crystal	space group	case	functional	remark	result
Li2HCl	R-3m, #166	-	PBEsol	-	lattice parameter a 3.328 Å; c 15.94 Å; mass density 1.641 g cm⁻³; mean nearest-neighbour (NN) spacing 2.292 Å; shortest H–neighbor distance in the first coordination shell 2.243 Å; distance from hydrogen to the furthest atom in its first coordination sphere 2.243 Å
Al4P3As	Amm2	-	r2SCAN	doubtful: it includes the strain energy of another functional's geometry	E_form -0.7 eV atom⁻¹
BiInSb2Te6	R3m	-	PBE+D3(BJ)	-	cell volume per atom 32 Å³/atom
GeSi3	R-3m	-	revTPSS	-	cell volume per atom 22 Å³/atom
BaCdAsF	P4/nmm, #129	+1% strain applied along the [001] axis	r2SCAN	-	electron band mass 0.26 mₑ
HfIr3	Pm-3m, #221	-	r2SCAN	without LO-TO splitting	highest Γ-point phonon frequency 176 cm^-1
ZrTiN2O	Cm, #8	+1.6% strain applied along the [100] axis	PBEsol	-	computed minimum direct band gap 1.498 eV
hcp Co	P63/mmc	-4.5% biaxial strain in the (0001) plane, other dimensions held	MEAM (force field)	without LO-TO splitting	highest Γ-point phonon frequency 305 cm^-1